the IrF6 + CH3SH → Ir(CH3S)F5 + HF protolysis transition state in the gas phase (on the doublet potential energy surface) was studied in ωB97X-D3(BJ), where its breaking Ir–F bond length equals 2.09 Å, its order of the breaking iridium-fluorine bond from Mayer analysis equals 0.48, its breaking H–S bond length equals 1.52 Å, its order of the breaking hydrogen-sulfur bond from Mayer analysis equals 0.62, its distance between the Ir and S atoms of the bond being made equals 2.38 Å and its MBO of the forming Ir–S bond equals 0.85.